Simulation summary

Compound, System, Functional, Surface energy [J/m²]
rutile vanadium dioxide, "(100) facet, 4.6 Å film", SevenNet-l3i5 (machine-learned potential), 0.86